Sc3 Sn1 Te2 (Immm); HSE06; calculated band gap 0.00 eV
SnHfO3 (R3m); mBEEF; calculated band gap 3.29 eV
TiIrZnCu (F-43m); HSE12s; calculated band gap 0.00 eV
Ga5As4Sb (R3m), on the lattice of In5As4Sb; HSEsol; calculated band gap 0.00 eV
magnesium metaphosphate (MgP2O6) (C2/m); HSE06; calculated band gap 7.17 eV
Cl1 H1 Pb1 Se1 (C2/m), biaxially strained by -1.5% in the (001) plane; HSE06; calculated band gap 2.43 eV
Al1 In1 O6 Y2 (Cm), biaxially strained by -2% in the (100) plane; HSE06; calculated band gap 4.53 eV
Ag1 Al1 Pd1 Pt1 (I4/mmm); HSE06; calculated band gap 0.00 eV